Simulation summary

DFT-LDA gives the (11-20) facet of KHS (space group R3m, rhombohedral) (9.8 Å thick layer) (remark: doubtful: it includes the strain energy of another functional's geometry) a surface energy of 0.27 J/m².

DFT (PBEsol) predicts that the (110) facet of CaBi$_2$O$_4$ (space group C2/m, monoclinic) (13.3 Å thick layer) has a surface energy of 0.64 J/m².

DFT (PBEsol) predicts that the (100) facet of ScRhPtIn (space group I-4m2, tetragonal) (6.4 Å thick layer) has a surface energy of 1.66 J/m².

SevenNet-0 (machine-learned potential) gives the (11-20) facet of Ni$_3$AgAl$_4$ (space group R3m, rhombohedral) (5.4 Å thick layer) a surface energy of 1.06 J/m².

CHGNet 0.3.0 (machine-learned potential) gives the (101) facet of CsCo$_2$S$_2$ (space group I4/mmm, tetragonal) (3.6 Å thick layer) a surface energy of 0.34 J/m².

DFT-LDA gives the (100) facet of HfZrCN (space group I-4m2, tetragonal) (9.2 Å thick layer) (remark: doubtful: it includes the strain energy of another functional's geometry) a surface energy of 1.96 J/m².

DFT (PBEsol) gives the (11-20) facet of HfPdNiAl (space group P6$_3$mc, hexagonal) (10.4 Å thick layer) a surface energy of 2.11 J/m².

HSE06 hybrid DFT gives the (010) facet of Cu$_2$GeSeTe$_2$ (space group Imm2, orthorhombic) (12.3 Å thick layer) (remark: doubtful: it includes the strain energy of another functional's geometry) a surface energy of 0.23 J/m².

MACE-MPA-0 (machine-learned potential) gives the (11-20) facet of Na$_2$TaVSe$_4$ (space group P-6m2, hexagonal) (3.5 Å thick layer) a surface energy of 0.58 J/m².

DFT (PBEsol) gives the (101) facet of Nb$_5$Cr$_4$Fe (space group P4/mmm, tetragonal) (6.0 Å thick layer) a surface energy of 3.09 J/m².

PET-OMat-S (machine-learned potential) predicts that the (101) facet of TiAu$_2$ (space group I4/mmm, tetragonal) (9.5 Å thick layer) has a surface energy of 1.73 J/m².

DFT-LDA gives the (100) facet of MoCr$_3$Rh$_4$ (space group I4/mmm, tetragonal) (3.7 Å thick layer) (remark: not the ground state; doubtful: it includes the strain energy of another functional's geometry) a surface energy of 3.43 J/m².

mBEEF gives the (010) surface of ScAgTe2O8 (space group Cmmm) (3.6 Å film) (remark: doubtful: it includes the strain energy of another functional's geometry) a surface energy of 0.39 J/m².

SevenNet-0 (machine-learned potential) predicts that the (110) surface of Fe5Si (space group P4/mmm) (7.9 Å film) has a surface energy of 1.42 J/m².

PET-OMat-S (machine-learned potential) predicts that the (110) facet of MgNi$_2$Al (space group Fm-3m, cubic) (10.3 Å thick layer) has a surface energy of 1.35 J/m².

PET-MAD-S 1.6 (machine-learned potential) gives the (11-20) facet of LaAlSi$_2$ (space group P-3m1, trigonal) (8.3 Å thick layer) a surface energy of 1.00 J/m².

TM gives the (110) facet of SrHfPd$_2$ (space group P4/mmm, tetragonal) (4.8 Å thick layer) (remark: doubtful: it includes the strain energy of another functional's geometry) a surface energy of 1.11 J/m².

WC gives the (100) facet of BaPtNiAl$_5$ (space group Imm2, orthorhombic) (10.3 Å thick layer) (remark: doubtful: it includes the strain energy of another functional's geometry) a surface energy of 1.42 J/m².

MS0 predicts that the (010) facet of RbSnCl$_3$ (space group Amm2, orthorhombic) (19.0 Å thick layer) (remark: doubtful: it includes the strain energy of another functional's geometry) has a surface energy of -0.01 J/m².

DFT (PBEsol) predicts that the (111) facet of antifluorite Mg$_2$Si (3.7 Å thick layer) has a surface energy of 0.72 J/m².

DFT (PBEsol) predicts that the (11-20) facet of CdAlSbSe (space group R3m, rhombohedral) (10.8 Å thick layer) has a surface energy of 0.46 J/m².

PET-OMAD-S (machine-learned potential) gives the (100) facet of Cu$_5$In (space group Cmmm, orthorhombic) (7.6 Å thick layer) a surface energy of 1.47 J/m².

r2SCAN+rVV10 predicts that the (111) facet of Pd$_2$Ni$_6$N (space group Fm-3m, cubic) (16.9 Å thick layer) has a surface energy of 2.26 J/m².

r2SCAN+rVV10 gives the (100) facet of CoCuAl (space group P2$_1$/m, monoclinic) (7.7 Å thick layer) (remark: doubtful: it includes the strain energy of another functional's geometry) a surface energy of 2.13 J/m².